First-principles data

* monoclinic HfO2, titanium-yttrium pair (Ti_{Hf}–Y_{Hf}), charge 0, spin 1/2, about C1 symmetry, nucleus: Hf with 7 O at 2.00 to 2.30 Å, 2.17 Å from the atom with the most spin: HSE (remark: a lower, rearranged state exists; the isotropic part lacks core polarization) ¹⁷⁷Hf Fermi contact hyperfine interaction -20.1 MHz, ¹⁷⁷Hf anisotropic hyperfine parameter b (A∥ = a + 2b) 0.84 MHz
* ZrHfO4 (Pc, No. 7), yttrium at the hafnium position (Y_{Hf}), polar orthorhombic phase, Hf and Zr in alternate (001) planes, charge 0, spin 1/2, about C1 symmetry, nucleus: Hf with 7 O at 2.09 to 2.21 Å, 2.13 Å from the atom with the most spin: DD-PBE0 on HSE06 geometries (remark: a lower, rearranged state exists; the defect's images may have set the spin's place; the isotropic part lacks core polarization) ¹⁷⁷Hf Fermi contact hyperfine interaction -16.5 MHz, ¹⁷⁷Hf anisotropic hyperfine parameter b (A∥ = a + 2b) -0.53 MHz